Simulation summary

Calculations on Gd_Hf–V_O complex at the 180° (010) domain wall in orthorhombic Pca2_1 Hf0.5Zr0.5O2 (tetragonal pattern preserved, polar layers aligned, layered cation ordering along c, charge state +1, defect at (0, 0, 0) and (0.25, -0.25, 0.25) in the nonpolar parent cell, 3-fold coordinated O site, one defect per 53 Å² of wall area) with r2SCAN+rVV10 yield a d_min(Gd) at the lowest-energy domain-wall site of 2.19 Å, a Bader partial charge of the gadolinium atom at its most favorable site at the domain wall of 2.21 e, a distance from Gd to its nearest bonded neighbor in the preferred domain of 2.14 Å and a Bader charge on Gd in the energetically favored domain of 2.17 e.